compound & symmetry & case & theory & remark & result \\
\hline
Cl diffusion along the Σ5 (001) twist grain boundary in bcc Mo & - & - & r²SCAN & this method missed its lab check & energy difference between substitutional Cl and the most stable state of Cl there 0.14 eV; energy of substitutional Cl paired with an Mo-site vacancy, relative to the lowest-energy Cl state there 0.88 eV; relative energy of the Cl interstitial or interstitialcy, referenced to the most stable Cl state there 0.00 eV \\
Re & P6$_{3}$/mmc & dissolved Sb & r²SCAN & this method missed its lab check on differences between solutes & Q$_{vac}$ (equilibrium, from the most stable site) 4.69 eV \\
gaseous ZrCl3 & - & name: zirconium trichloride & binary-encounter-Bethe (BEB) theory on G0W0 levels//ωB97X-D3(BJ) & not checked against measurements & total electron-impact ionization cross section at 70 eV 14.7 Å²; total electron-impact ionization cross section at 100 eV 14.0 Å²; total electron-impact ionization cross section at 200 eV 10.8 Å²; total electron-impact ionization cross section at 500 eV 6.19 Å²; total electron-impact ionization cross section at 1000 eV 3.71 Å² \\
gaseous Mo(CH3)3Cl & - & - & r2SCAN-D4//ωB97X-D3(BJ) & the singlet is spin-contaminated, so the true gap may be twice this & E(singlet) − E(triplet) 51.0 kJ/mol \\